Computed values

| compound | symmetry | case | functional | remark | result |
|---|---|---|---|---|---|
| Ni2SnSb | P-6m2 | -1.2% biaxial strain in the (0001) plane | AM05 | - | electronic DOS in a window of about ±0.2 eV centered on the Fermi energy 0.475 states/eV per atom; ⟨vF⟩ 6.638 10⁵ m/s; elastic strain energy 3.071 meV atom⁻¹; ⟨σ∥⟩ (tension positive) -2.575 GPa |
| Ga2Al2As3Bi | Fmm2, orthorhombic | - | r²SCAN | - | average volume per atom 24.9 A^3/atom |
| Al6SbAs5 | Cm, monoclinic | - | TASK | - | directionally averaged hole effective mass (harmonic mean) 0.196 mₑ |
| Ga3AlO6 | R-3, rhombohedral | - | PBE0 | - | average volume per atom 9.6 A^3/atom |
| BaIrGe | P4/nmm, tetragonal | - | HSE06 | without LO-TO splitting | highest-frequency Γ mode without LO–TO splitting 244 cm⁻¹ |
| Cd3HgTl4Cl4 | I-42m, tetragonal | -1.2% biaxial strain parallel to (001) | PBEsol | - | average volume per atom 27.5 A^3/atom |
| BaCu2Ga2 | I4/mmm, tetragonal | - | SevenNet-0 (machine-learned potential) | - | ΔHf -0.25 eV atom⁻¹ |
| Cd2SSe | P6_3mc, hexagonal | - | r²SCAN | - | crystal density 5.149 g/cc; average nearest-neighbor distance ⟨dNN⟩ 2.573 angstrom; a 4.245 angstrom; c 13.88 angstrom; average distance from the Cd site to its 4 nearest neighbors 2.602 angstrom |